{"formula": "cubic perovskite CaHfO3", "sg": "Pm-3m", "case": "at 6 GPa", "xc": "WC", "remark": "doubtful", "hole mass (harmonic mean over directions) [m_e]": 1.253}
{"formula": "Ge1 Si10 Sn1", "sg": "Cm, #8", "case": "(100) plane strained biaxially by -3%, remaining dimensions unchanged", "xc": "HSE06@PBE", "calculated band gap [eV]": 0.84}
{"formula": "Cs2PbSnI6", "sg": "P4/m", "xc": "DFT (LDA)", "remark": "without LO-TO splitting", "top optical phonon [cm-1]": 119}
{"formula": "As4 Ge3", "sg": "P6_3, #173", "xc": "SevenNet-0 (machine-learned potential)", "remark": "without LO-TO splitting", "top optical phonon [cm-1]": 250}
{"formula": "Co5 Pd3", "sg": "P-6m2, #187", "xc": "DFT-PBE", "volume [Å³/atom]": 12.7}
{"formula": "Nb1 O6 Sn2", "sg": "P-3m1, #164", "xc": "MACE-MPA-0 (machine-learned potential)", "remark": "doubtful: it relaxed to a cell whose proportions differ from the given one's by over 8%", "energy of formation [eV/atom]": -1.90}
{"formula": "Bi2 Ge1 I2 Sb2", "sg": "R-3m, #166", "xc": "rev-vdW-DF2", "mean electron mass [m_e]": 0.09}
{"formula": "Cd1 Mg3 O4", "sg": "P4mm, #99", "xc": "PBE+D3(BJ)", "density [g/cm³]": 4.216, "mean distance to the nearest neighbour [Å]": 2.035, "lattice constant a [Å]": 3.924, "lattice constant c [Å]": 6.378, "mean distance from the Mg site to its 4 nearest neighbours [Å]": 2.024}